Computed values

When CeNi$_{5}$B$_{2}$ [Immm] is calculated with r2SCAN, the bulk modulus is 195 GPa.
When ScAlCO [P6$_{3}$mc] is calculated with DD-r2SCANH, the theoretical band gap is 2.39 eV.
We ran r2SCAN+rVV10 on Cd$_{2}$Sn$_{2}$SbP$_{3}$ [C2] and found that its net magnetic moment is 0.00 μB/atom.
We ran the study of adsorption in HSE06 (starting from r2SCAN+rVV10's structures) on a (20-1)-oriented surface of Ba$_{2}$SnTe$_{3}$ [C2/c] and found that its adsorption energy of O by HSE06 is 1.34 eV, its adsorption energy of S by HSE06 is 0.14 eV and its adsorption energy of O less that of S by HSE06 is 1.20 eV.